1. SiTiN2O in #107: r2SCAN+rVV10 V/N 12.3 A^3/atom
2. Ti2CSi in #31: PET-OMat-S (machine-learned potential) B_0 159 GPa